Computed values

formula & symmetry & case & functional & remark & result \\
\hline
cubic SnCuAu2 & #225 & at 2 GPa & PBEsol & without LO-TO splitting & highest optical phonon frequency at Γ 135 cm-1 \\
Cd2GaBiO6 & R3 & - & PBEsol & - & ΔE_f -1.24 eV/atom \\
FeCoNi6 & Cmcm & - & PBEsol+DMFT & - & largest long-lived d-shell local moment in the paramagnetic state 2.541 μB; maximum instantaneous local moment of a d shell 2.761 μB \\
hexagonal PtRu9 & #187 & +3.6% shear strain between [1-100] and [11-20] & PBEsol & - & electronic density of states near the Fermi level (within about 0.2 eV) 0.851 states/eV per atom; strain energy 10.40 meV atom⁻¹; τ 6.932 GPa \\
cubic SrS & #221 & - & r²SCAN & - & harmonic mean of the directional hole effective masses 0.453 m_0 \\
tetragonal NiCo3Nb2Si4 & #115 & - & PBEsol & - & K_0 216 GPa \\
rhombohedral ordered Sn0.5Si0.125Ge0.375 & #160 & - & PBEsol & - & electronic density of states near the Fermi level (within about 0.2 eV) 0.135 states/eV per atom \\
rhombohedral Zn4CdLi3Pd4Ba4 & #160 & - & PET-OMat-S (machine-learned potential) & - & V/N 25.8 Å^3/atom \\
tetragonal CoRuTa2 & #123 & at 8 GPa & SCAN & - & electronic density of states near the Fermi level (within about 0.4 eV) 0.590 states/eV per atom; largest local spin magnetic moment μ_spin 1.597 μB \\
rhombohedral Al2W5C3 & #166 & - & BEEF-vdW & - & calculated band gap 0.00 eV \\
monoclinic MnAuS2 & #13 & - & PBEsol & - & lowest optical-branch frequency at the BZ center (negative for an imaginary mode) 53.52 cm-1 \\
orthorhombic BiPTe & #62 & - & PET-MAD-S 1.6 (machine-learned potential) & - & K_0 25 GPa \\
CdSbP & C2 & - & r²SCAN & - & harmonic mean of the directional hole effective masses 0.174 m_0 \\
monoclinic ordered Sn0.375Ge0.625S & #8 & Cm order with 38% unlike pairs & MACE-MPA-0 (machine-learned potential) & - & V/N 22.7 Å^3/atom \\
orthorhombic CdZn2CuMg3Si2 & #38 & - & BEEF-vdW & doubtful: it includes the strain energy of another functional's geometry & ΔE_f 0.00 eV/atom \\
Ba2ZnSeO6 & Fm-3m & +2.4% uniaxial strain along [001] & BEEF-vdW & - & V/N 13.4 Å^3/atom \\
trigonal Sn4CuAuPd2 & #164 & - & r²SCAN+rVV10 & - & electronic density of states near the Fermi level (within about 0.2 eV) 0.324 states/eV per atom \\
Ga3Al3N4P2 & P3m1 & -4.5% uniaxial strain along [11-20] & r²SCAN & - & electronic density of states near the Fermi level (within about 0.4 eV) 0.073 states/eV per atom; strain energy 19.56 meV atom⁻¹; stress along the uniaxial loading direction (positive for tension) -10.27 GPa \\
orthorhombic Pt2Rb3CsSb4 & #38 & - & HSEsol & - & calculated band gap 1.21 eV \\
orthorhombic ZrCdTlKS4 & #23 & - & HSE06 & - & calculated E_g^dir 3.429 eV \\
tetragonal Ag6SrAs2 & #123 & - & OFR2 & - & ΔE_f -0.27 eV/atom \\
trigonal HgCd5S4Se2 & #156 & - & Stillinger-Weber (force field) & - & stiffness matrix element C44 31.50 GPa; ν_H 0.256; aggregate compressional wave velocity V_P 4.326 km/s; transverse elastic wave velocity in the polycrystal 2.478 km/s; elastic-constant Debye temperature T_D 277.4 K \\
hexagonal CuV6TeSe & #174 & on the lattice of Ti6CuTeSe & HISS+SOC & - & calculated band gap 0.00 eV \\
orthorhombic ordered Mg0.5Zn0.5O & #59 & - & MACE-MPA-0 (machine-learned potential) & - & ΔE_f -2.13 eV/atom \\
tetragonal Co3SrO4 & #123 & - & MACE-MPA-0 (machine-learned potential) & - & V/N 14.5 Å^3/atom \\
Hf2ZrTaO8 & Pmm2 & - & PBEsol & - & V/N 20.2 Å^3/atom \\
trigonal FeMnCsCl6 & #162 & - & WC & - & magnetization M 1.01 μ_B/atom \\
tetragonal PdFe4Sc5 & #123 & - & BEEF-vdW & doubtful: it includes the strain energy of another functional's geometry & ΔE_f -0.21 eV/atom \\
Nb2S3Te & - & sheet, +0.8% uniaxial strain along a shortest lattice vector & mBEEF & - & electronic density of states near the Fermi level (within about 0.2 eV) 0.708 states/eV per atom; strain energy 0.323 meV atom⁻¹; σ_2D (uniaxial, tensile positive) 0.616 N/m \\
trigonal InY3Mg2 & #164 & - & PBEsol & - & calculated band gap 0.00 eV \\
Mn2N & Pnnm & - & PBEsol+DMFT & - & largest long-lived d-shell local moment in the paramagnetic state 2.701 μB; maximum instantaneous local moment of a d shell 3.150 μB \\
monoclinic Cu2In3Ca2 & #12 & - & PET-OMat-S (machine-learned potential) & - & ΔE_f -0.28 eV/atom \\